First-principles data

An O atom (bonded to 1 In and 2 Ga; 2.82 Å from the defect) at an O vacancy holding one H (charge +1; as H on metal; the missing O was bonded to 2 In, 1 Ga and 1 Zn; nearest metals Ga at 1.8 Å, Zn at 2.2 Å, In at 2.6 Å, In at 2.8 Å and Ga at 3.3 Å) in InGaZnO$_4$ (amorphous, quench rate = 270 K/ps) was studied in DFT (r2SCAN) (remark: not checked against measurements; a learned potential made the glass; without the cell's charged background, about 0.2 eV higher per unit of positive charge; with the core hole its sign may differ), where its initial-state O 1s binding-energy shift (relative to its element's mean in the defect-free film) equals 0.16 eV and its initial-state O 1s binding-energy shift (relative to the same atom without the defect) equals -0.02 eV.